{"compound": "YVAl6", "space_group": "I4mm, #107", "system": "(100) surface, thickness t = 4.0 Å", "method": "LDA", "work function [eV]": 3.97}
{"compound": "CoAl", "space_group": "P6_3/mmc, #194", "system": "(10-10) surface, thickness t = 7.0 Å", "method": "PBE", "remark": "doubtful: the cells may differ in a second way, such as a distortion that only some of them made, so their differences needn't come from the stated change", "total magnetic moment per atom [μ_B/atom]": 0.26}
{"compound": "TaSiAs", "space_group": "P4/nmm, #129", "system": "(100) surface, thickness t = 10.4 Å", "method": "r2SCAN+rVV10", "remark": "doubtful: it includes the strain energy of another functional's geometry", "surface formation energy [J/m²]": 2.25}
{"compound": "Zr3S2Se4", "space_group": "P-3m1, #164", "system": "neutral Zr vacancy (V(Zr)) (next to 6 Se), vs. pure elements, 36 atoms/cell", "method": "r²SCAN", "remark": "doubtful: it includes the strain energy of another functional's geometry", "defect formation enthalpy ΔHf [eV]": 8.03}